First-principles data

LiAlSe₂ (I-42d, tetragonal) / r2SCAN meta-GGA / formation energy -1.3 eV/atom
Fe$_5$GeTe$_2$ (I4/mmm) / r2SCAN+rVV10 / mean atomic volume 17 Å3/atom
BaMg$_2$Sb$_2$ (P-3m1) / diffusion Monte Carlo on cohesion (with LDA's fixed nodes, against r2SCAN+rVV10) / DMC correction to E$_{coh}$ -0.25 eV/atom
La$_2$O$_9$Ti$_3$ (P-3m1) / r2SCAN meta-GGA / net magnetic moment μ 0.0 μB/atom